Calculated properties

1. Cr4Ti5GeO18 in P-1: derived from displacements and Berry phases for the dielectric response (r²SCAN+U) ω_min of the polar optical modes 139 cm⁻¹
2. Ra2BaNiO4 in No. 129: derived from displacements and Berry phases for the dielectric response (r²SCAN+U) ω_min of the polar optical modes 31 cm⁻¹
3. Mn4Ti3Ge5O20 in P-1: derived from displacements and Berry phases for the dielectric response (r²SCAN+U) ω_min of the polar optical modes 106 cm⁻¹
4. CrVO4-type FeVO4: derived from displacements and Berry phases for the dielectric response (r²SCAN+U) ω_min of the polar optical modes 159 cm⁻¹